compound  symmetry  theory  remark  energy of formation [eV per atom]  experimental value
tetragonal Co2GePd2Si5  P4mm  MACE-MPA-0 (machine-learned potential)  doubtful: it relaxed to a cell whose proportions differ from the given one's by over 8%  -0.2  -
cubic copper(I) selenide  -  PBE  doubtful: it includes the strain energy of another functional's geometry  0.1  formation enthalpy = -55 kJ/mol (α cubic)
tetragonal CsLaSb2O7  P4/mmm  r2SCAN  -  -2.2  -
CoPt2Si6  Immm  PBE  -  -0.4  -
antiperovskite Ni3ZnN  -  MACE-MPA-0 (machine-learned potential)  -  -0.2  -
tetragonal NiW  P4/mmm  LDA  -  0.0  -
tetragonal Sr2HfSnO6  P4/m  PBE  doubtful: it includes the strain energy of another functional's geometry  -2.8  -
trigonal Rb3Sb2Cl9  P321  r2SCAN  doubtful: it includes the strain energy of another functional's geometry  -1.6  -